DFT results

PtS2, neutral S-on-Pt antisite in a sheet, 36-atom cell; PBE; thickness d from the bottommost to the topmost atom: 2.570 Å; average outward breathing displacement of the defect's nearest neighbours: 0.055 Å; largest displacement of a host atom: 0.065 Å
RbAu (Pm-3m), Cd substituting for Au, 1 in 16; r²SCAN; a: 4.112 Å; avg. dopant–NN distance (8 neighbors): 3.712 Å; volume change per atom: 0.993 %
rhombohedral LiAgBi₂O₆ (#146); SevenNet-l3i5 (machine-learned potential) (remark: doubtful: the cell and its end members may not have kept one structure); mixing energy relative to AgBiO₃ and LiBiO₃ in the R3̄ structure: 1.736 meV per atom
rhombohedral hafnium nitride iodide (#166), substitutional yttrium on the hafnium site, 1 of 8 replaced; PET-MAD-S 1.6+D3(BJ) (machine-learned potential); substitution energy: 0.03 eV
tetragonal ordered Sr₀.₅Ca₀.₅ (#123), (101) surface, slab thickness = 13.4 Å; HSE06; computed band gap Eg: 0.00 eV
tetragonal tantalum monoarsenide (#109), substitutional antimony on the arsenic site, 1 of 18 replaced; optB88-vdW (remark: doubtful: it includes the strain energy of another functional's geometry); substitution energy: 1.83 eV
trigonal tellurium (#152), (101̄1) surface, slab thickness = 9.5 Å; PET-OMAD-S (machine-learned potential); surface energy per unit area: 0.10 J/m²
B2PN (P-4m2); GFN1-xTB (tight binding); mixing energy relative to BN and BP in the F4̄3m structure: 475.1 meV per atom